{"formula": "hydroxylated α-Al2O3(0001), with 15.3 bridging OH per nm²", "case": "band of the O-H stretch of hydrogen-bonded OH bonded to two Al and Zn (the higher in wavenumber of 2 such; one mode per cell) at the reacting site after the step O-SiMe3* + ZnEt2 → O-ZnEt* + SiMe3Et (earlier: SiMe3(NMe2) binds at O-H and loses NMe2 as HNMe2), 1.4 nm² cell", "xc": "rev-vdW-DF2", "remark": "not checked against measurements; the product may have lower forms", "per-cell infrared absorption intensity for light polarized normal to the surface [km/mol]": 0.8}
{"formula": "low-cristobalite SiO2(101) (single-silanol coverage: 4.9 nm⁻²)", "case": "band of the Si-O stretch of OH bonded to Si (mixed with the motion of the slab's own bonds; the higher in wavenumber of 2 such; one mode per cell) at the reacting site before the step Al-O-H* + HfCl4 → Al-O-HfCl3* + HCl (earlier: AlMe3 monomer binds at O-H and loses Me as CH4, then H2O replaces the grafted group's Me with OH, releasing CH4 (twice)), 1.6 nm² surface cell", "xc": "PBEsol", "remark": "not checked against measurements; rough, from few k-points", "IR intensity per cell summed over both in-plane directions [km/mol]": 66}
{"formula": "AlN(10-10) slab with a single H adsorbed on every top-layer N and a single OH on every top-layer Al", "case": "band of the umbrella of CH3 bonded to Si (3 modes per cell) at the reacting site after the step O-H* + SiMe3(NMe2) → O-SiMe3* + HNMe2, 0.9 nm² surface cell", "xc": "rev-vdW-DF2", "remark": "not checked against measurements; the product may have lower forms", "per-cell infrared absorption intensity for light polarized normal to the surface [km/mol]": 19}
{"formula": "amorphous InGaZnO4 surface carrying 6.9 × 10¹⁴ OH/cm²", "case": "band of the bend of OH bonded to In and Zr (the 2nd highest in wavenumber of 3 such; one mode per cell) at the reacting site after the step O-ZrCl3* + H2O → O-ZrCl2(OH)* + HCl (earlier: ZrCl4 binds at O-H and loses Cl as HCl), 1.2 nm² surface cell", "xc": "rev-vdW-DF2", "remark": "not checked against measurements; one small patch, and a learned potential made the glass; other bonds also changed, which the equation doesn't show; the product may have lower forms", "per-cell infrared absorption intensity for light polarized normal to the surface [km/mol]": 57}
{"formula": "GaN(10-10) slab with a single H adsorbed on every top-layer N and a single NH2 on every top-layer Ga", "case": "band of the bend of NH bonded to three Ga (12 modes per cell), 1.0 nm² surface cell", "xc": "r2SCAN+rVV10", "remark": "not checked against measurements", "per-cell infrared absorption intensity for light polarized normal to the surface [km/mol]": 1.6}
{"formula": "otherwise H-terminated Si(110)", "case": "band of the Si-H stretch of SiH bonded to three Si (3 modes per cell) at the reacting site after the step BH3(g) → BH2* + H* (at two bonded surface atoms (bare Si and bare Si)), 1.3 nm² surface cell", "xc": "r2SCAN+rVV10", "remark": "not checked against measurements; the product may have lower forms", "per-cell infrared absorption intensity for light polarized normal to the surface [km/mol]": 19}
{"formula": "clean Mo(110) surface", "case": "band of the antisymmetric deformation of CH3 bonded to three Mo (the higher in wavenumber of 2 such; one mode per cell) at the reacting site after the step Pt(MeCp)Me3 → Pt(MeCp)Me2* + Me*, 1.1 nm² surface cell", "xc": "rev-vdW-DF2", "remark": "not checked against measurements; other bonds also changed, which the equation doesn't show; the product may have lower forms", "per-cell infrared absorption intensity for light polarized normal to the surface [km/mol]": 0.2}
{"formula": "Si0.5Ge0.5(100)-(2×1), with one H on each dimer atom", "case": "band of the bend of GeH bonded to Ge and two Si (2 modes per cell) at the reacting site after the step Si-H* + HfCl4 → Si-HfCl3* + HCl, 1.2 nm² cell", "xc": "PBEsol", "remark": "not checked against measurements; one random arrangement of the alloy; the product may have lower forms", "per-cell infrared absorption intensity for light polarized normal to the surface [km/mol]": 0.4}
{"formula": "W(110) with O occupying threefold hollows at half-monolayer coverage, (2×1)", "case": "band of the antisymmetric deformation of CH3 bonded to Si (6 modes per cell) at the reacting site after the step SiMe3(NMe2) → SiMe3* + NMe2*, 1.1 nm² surface cell", "xc": "r2SCAN+rVV10", "remark": "not checked against measurements; the product may have lower forms", "per-cell infrared absorption intensity for light polarized normal to the surface [km/mol]": 6.5}
{"formula": "β-Si3N4(0001) with 6.0 NH2 and 6.0 NH per nm²", "case": "band of the bend of NH bonded to two Si (the higher in wavenumber of 2 such; 3 modes per cell) at the reacting site before the step N-H* + HfI4 → N-HfI3* + HI, 1.5 nm² cell", "xc": "PBEsol", "remark": "not checked against measurements; rough, from few k-points", "IR intensity per cell summed over both in-plane directions [km/mol]": 710}
{"formula": "amorphous HfO2 surface carrying 6.7 × 10¹⁴ OH/cm²", "case": "band of the umbrella of CH3 bonded to Si (3 modes per cell) at the reacting site after the step O-H* + SiMe3(NMe2) → O-SiMe3* + HNMe2, 1.2 nm² surface cell", "xc": "rev-vdW-DF2", "remark": "not checked against measurements; one small patch, and a learned potential made the glass; the product may have lower forms", "per-cell infrared absorption intensity for light polarized normal to the surface [km/mol]": 30}
{"formula": "clean Ru(0001) surface", "case": "band of the Ru-O stretch of O bonded to Mo and Ru (one mode per cell) at the reacting site after the step MoO2Cl* → MoO2* + Cl* (earlier: MoO2Cl2 dissociates at its bond to Cl), 1.0 nm² surface cell", "xc": "PBEsol", "remark": "not checked against measurements; the product may have lower forms", "per-cell infrared absorption intensity for light polarized normal to the surface [km/mol]": 5.2}
{"formula": "Ir(111) with 0.25 ML of O in fcc hollows, (2×2)", "case": "band of the bend of CH bonded to two C and Pt (mixed with the C-C stretch of CH bonded to two C and Pt; the 4th highest in wavenumber of 6 such; one mode per cell) at the reacting site after the step Pt(MeCp)Me3 → C9H15Pt* + H* (Pt(MeCp)Me3 dissociates at a C-H bond of the ring's methyl), 1.0 nm² surface cell", "xc": "PBEsol", "remark": "not checked against measurements; the product may have lower forms", "per-cell infrared absorption intensity for light polarized normal to the surface [km/mol]": 0.1}
{"formula": "adsorbate-free Ge(100) with tilted dimers in a p(2×2) arrangement", "case": "band of the symmetric C-H stretch of CH2 bonded to C and N (the higher in wavenumber of 2 such; 2 modes per cell) at the reacting site after the step Hf(NEtMe)4 → Hf(NEtMe)3* + NEtMe*, 1.3 nm² surface cell", "xc": "rev-vdW-DF2", "remark": "not checked against measurements; the product may have lower forms", "per-cell infrared absorption intensity for light polarized normal to the surface [km/mol]": 16}
{"formula": "H/In0.5Ga0.5P(001)-2×2", "case": "band of the antisymmetric deformation of CH3 bonded to Zn (2 modes per cell) at the reacting site after the step Zn(CH3)2(g) + H* → ZnCH3* + CH4(g) (at a surface P atom; with one H on each dimer), 1.3 nm² surface cell", "xc": "rev-vdW-DF2", "remark": "not checked against measurements; the product may have lower forms", "per-cell infrared absorption intensity for light polarized normal to the surface [km/mol]": 0.1}